DFT results

Formula  Case  Functional  Remark  Result
gaseous MoCpF2⁺  triplet, cation of: (cyclopentadienyl)difluoromolybdenum  ωB97X-D3(BJ)  a ground state's spin is unsure  Hirshfeld charge of the molybdenum atom 0.93 e; Hirshfeld charge on the Cp ligand 0.47 e; Hirshfeld net atomic charge on each fluorine -0.20 e; unpaired spin population on molybdenum from Hirshfeld analysis 1.72; Hirshfeld ρ_spin(Cp) 0.10; Hirshfeld spin population ρ_spin of each F 0.09
gaseous Mo(NMe2)3⁻  triplet, anion of: tris(dimethylamido)molybdenum  ωB97X-D3(BJ)  -  Hirshfeld charge of the molybdenum atom 0.32 e; Hirshfeld charge per dimethylamido ligand -0.44 e; unpaired spin population on molybdenum from Hirshfeld analysis 1.86; Hirshfeld spin population per dimethylamido ligand 0.05
gaseous MoCl5(NH2)  name: amidopentachloromolybdenum  ωB97X-D3(BJ)  -  Hirshfeld charge of the molybdenum atom 0.73 e; Hirshfeld net atomic charge on each chlorine -0.15 e; net Hirshfeld charge on the amido (NH2) group 0.03 e
gaseous Mo(NtBu)2(NH2)2⁺  doublet, cation of: diamidobis(tert-butylimido)molybdenum  ωB97X-D3(BJ)  -  Hirshfeld charge of the molybdenum atom 0.86 e; Hirshfeld charge on each tert-butylimido ligand 0.11 e; net Hirshfeld charge per NH₂ group -0.04 e; unpaired spin population on molybdenum from Hirshfeld analysis -0.23; Hirshfeld spin population on each tert-butylimido ligand 0.60; Hirshfeld spin population ρs of each NH₂ ligand 0.00
gaseous Mo(NtBu)Br2  name: dibromo(tert-butylimido)molybdenum  ωB97X-D3(BJ)  -  Hirshfeld charge of the molybdenum atom 0.55 e; Hirshfeld partial charge of the tert-butylimido (NtBu) ligand -0.05 e; Hirshfeld net atomic charge on each bromine -0.25 e; unpaired spin population on molybdenum from Hirshfeld analysis 1.92; tert-butylimido Hirshfeld spin population -0.11; Hirshfeld spin population ρ_spin of each Br 0.09
gaseous MoCl4(NMe2)  name: tetrachloro(dimethylamido)molybdenum  ωB97X-D3(BJ)  -  Hirshfeld charge of the molybdenum atom 0.70 e; Hirshfeld net atomic charge on each chlorine -0.22 e; Hirshfeld group charge q(NMe₂) 0.16 e; unpaired spin population on molybdenum from Hirshfeld analysis 0.83; Hirshfeld spin population ρ_spin of each Cl 0.05; Hirshfeld spin population on the dimethylamido ligand -0.03
gaseous MoO2(OEt)⁺  singlet, cation of: ethoxodioxomolybdenum  ωB97X-D3(BJ)  -  Hirshfeld charge of the molybdenum atom 1.33 e; Hirshfeld net atomic charge of each oxygen atom bonded only to the central molybdenum atom -0.23 e; Hirshfeld group charge q(OEt) 0.12 e
gaseous MoCl4(NEtMe)⁻  triplet, anion of: tetrachloro(ethylmethylamido)molybdenum  ωB97X-D3(BJ)  -  Hirshfeld charge of the molybdenum atom 0.56 e; Hirshfeld net atomic charge on each chlorine -0.35 e; net Hirshfeld charge on the ethylmethylamide ligand -0.12 e; unpaired spin population on molybdenum from Hirshfeld analysis 1.68; Hirshfeld spin population ρ_spin of each Cl 0.08; Hirshfeld ρ_spin(NEtMe) -0.01
gaseous Mo(iPr)F5⁻  doublet, anion of: pentafluoro(isopropyl)molybdenum  ωB97X-D3(BJ)  -  Hirshfeld charge of the molybdenum atom 0.84 e; Hirshfeld charge of the iPr ligand -0.32 e; lowest Hirshfeld (stockholder) charge at any one fluorine centre -0.35 e; highest Hirshfeld charge on any F atom -0.27 e; unpaired spin population on molybdenum from Hirshfeld analysis 0.83; Hirshfeld spin population on the isopropyl ligand 0.01
gaseous MoCl2(NCMe)⁺  quartet, rearranged, cation of: (acetonitrile)dichloromolybdenum  ωB97X-D3(BJ)  -  Hirshfeld charge of the molybdenum atom 0.76 e; Hirshfeld net atomic charge on each chlorine -0.08 e; unpaired spin population on molybdenum from Hirshfeld analysis 2.64; Hirshfeld spin population ρ_spin of each Cl 0.12
gaseous MoMe  name: methylmolybdenum  ωB97X-D3(BJ)  -  Hirshfeld charge of the molybdenum atom 0.25 e; methyl ligand charge (Hirshfeld) -0.25 e; unpaired spin population on molybdenum from Hirshfeld analysis 4.90; Hirshfeld spin population on the methyl ligand 0.10
gaseous MoCl2(PMe3)2  name: dichlorobis(trimethylphosphine)molybdenum  ωB97X-D3(BJ)  a ground state's spin is unsure  Hirshfeld charge of the molybdenum atom 0.23 e; Hirshfeld net atomic charge on each chlorine -0.37 e; Hirshfeld charge on each trimethylphosphine ligand 0.25 e; unpaired spin population on molybdenum from Hirshfeld analysis 3.44; Hirshfeld spin population ρ_spin of each Cl 0.15; Hirshfeld spin population on each trimethylphosphine ligand 0.13